When Li₂LaCu₄ in I4/mmm, no. 139 is calculated with DFT (r2SCAN), the magnetization M is 0.0 μB per atom.

We ran DFT (r2SCAN) on La₆WO₁₂ in R3̄, no. 148 and found that its magnetization M is 0.0 μB per atom.

We ran DFT (r2SCAN) on NiGe₅₃ in F4̄3m, no. 216 and found that its magnetization M is 0.0 μB per atom.

When WRu₃ in P6₃/mmc, no. 194 is calculated with DFT (r2SCAN), the magnetization M is 0.0 μB per atom.

When SrSn2O3 in Pcca is calculated with r2SCAN+rVV10, the magnetization M is 0.0 μB per atom.

When Ti₃B₄ in Immm, no. 71 is calculated with DFT-PBEsol, the magnetization M is 0.0 μB per atom.

When NaCdVO₄ in Cmcm, no. 63 is calculated with DFT (r2SCAN), the magnetization M is 0.0 μB per atom.

We ran DFT (r2SCAN) on Zr3P in P42/n and found that its magnetization M is 0.0 μB per atom.

We ran r2SCAN+rVV10 on Th₂Ge in I4/mcm, no. 140 and found that its magnetization M is 0.0 μB per atom.

When ZrSeS in P3m1 is calculated with HSE06+D3, the magnetization M is 0.0 μB per atom.

When Sr₂F₅ in C2/m, no. 12 is calculated with DFT (r2SCAN), the magnetization M is 0.0 μB per atom.

We ran r2SCAN+rVV10 on ordered Cd₀.₅Zn₀.₅Te in I4̄2d, no. 122 and found that its magnetization M is 0.0 μB per atom.

We ran r2SCAN+rVV10 on Mg23Zn8WTe32 in P-42m and found that its magnetization M is 0.0 μB per atom.

When DyCuAl3 in I4mm is calculated with DFT (r2SCAN) (remark: 4f moments left out), the magnetization M is 0.0 μB per atom.

When SrInReO₆ in P3̄1c, no. 163 is calculated with DFT (r2SCAN), the magnetization M is 0.0 μB per atom.

We ran DFT (r2SCAN) on AgCuZrTe₃ in C2/m, no. 12 and found that its magnetization M is 0.0 μB per atom.

When Li₂SiO₃ in Cmc2₁, no. 36 is calculated with r2SCAN+rVV10, the magnetization M is 0.0 μB per atom.

We ran hybrid DFT (HSE06) on Ag₁₆Ge₇O₂₀(PO₄) in P1, no. 1 and found that its magnetization M is 0.0 μB per atom.

When CaNi₇Al₁₆O₃₂ in Cm, no. 8 is calculated with r2SCAN+U (remark: the magnetic order is undecided), the magnetization M is 0.0 μB per atom.

We ran DFT (r2SCAN) on CuInSnSe4 in I-4 and found that its magnetization M is 0.0 μB per atom.

When SrRuSi in P4/nmm, no. 129 is calculated with DFT (r2SCAN), the magnetization M is 0.0 μB per atom.

When niccolite (NiAs) is calculated with r2SCAN+rVV10, the magnetization M is 0.0 μB per atom.

We ran r2SCAN+U on Rb16Fe15TiF48 in I4/mmm and found that its magnetization M is 0.0 μB per atom.

We ran DFT (r2SCAN) on Co₂AlO₄ in Imma, no. 74 and found that its magnetization M is 0.0 μB per atom.

We ran DFT (r2SCAN) on InAlBiAs in I212121 and found that its magnetization M is 0.0 μB per atom.

When ordered Hf₀.₅Zr₁.₅N in Amm2, no. 38 is calculated with r2SCAN+rVV10, the magnetization M is 0.0 μB per atom.

When Rb₂Pt(IO₃)₆ in R3̄, no. 148 is calculated with DFT (r2SCAN), the magnetization M is 0.0 μB per atom.

We ran hybrid DFT (HSE06) on Ag₃(CO₃)₂ in P1̄, no. 2 (remark: the magnetic order is undecided) and found that its magnetization M is 0.0 μB per atom.

When Ca₂Ag₅ in Ibam, no. 72 is calculated with DFT (r2SCAN), the magnetization M is 0.0 μB per atom.

We ran HSEsol on CuZn₇Sn₈As₁₆ in I4̄, no. 82 and found that its magnetization M is 0.0 μB per atom.

We ran DFT-PBEsol on MgNbFe₄ in F4̄3m, no. 216 and found that its magnetization M is 0.9 μB per atom.

When NiMo₆Te₈ in P1, no. 1 is calculated with r2SCAN+rVV10, the magnetization M is 0.0 μB per atom.